First-principles data

Within DFT-r2SCAN, the recoil ejection of SiH2 from the surface of (100) face of silicon, 2×1 reconstructed and covered with one hydrogen per dimer atom, after gaining 1.7 HCl units per square nanometer (whole SiH₂ group kicked along the outward surface normal, 2 Si–Si bonds to the surface, group's Si atom 1.82 Å below the topmost atom, 1.18 nm² cell, 0 K) (remark: this method missed its lab check on differences between elements' cohesive energies) is found to have an energy cost of removing a neutral SiH₂ group with both fragment and surface held rigid of 5.12 eV.